Within r²SCAN+rVV10, the etch step H2O2(g) → H2O (near the surface, with no covalent bond to it) + O (on the site's own Si and its neighbour Si), with the surface's Si-Si parted (the first reaction of H2O2 near the Si-Si back bond of (*O)(*Si)(*SiH)SiH; O inserted in one of its back bonds) on Si(100)-(2×1) passivated with one H per dimer atom (two per dimer) (in-plane supercell area: 1.18 nm2) is found to have a O-O distance at the transition state (a bond that the reaction breaks) of 1.71 Å and a lower bound on the transition state's imaginary frequency of 344 cm-1.